DFT results

r²SCAN gives Ba3CrS5 [P63/mcm] a shear elastic modulus of 25.2 GPa, a tensile modulus of 63.9 GPa, a Poisson coefficient of 0.27, a mass per unit volume of 4.62 g/cm³, a bulk modulus of 45.8 GPa and an AU of 0.09.

r2SCAN+rVV10 predicts that NaMg2(SO3)2(OH)·H2O [No. 2] has a conduction-band mass along the layers of 3.5 m_0, an electron DOS effective mass of 5.4 m_0, a CB effective density of states at room temperature of 3.1e+20 cm^-3, an energy separation between the two lowest conduction bands of 0.11 eV, a hole eff. mass of 3.4 m_0 and a hole effective mass parallel to the layers of 4.5 m_0.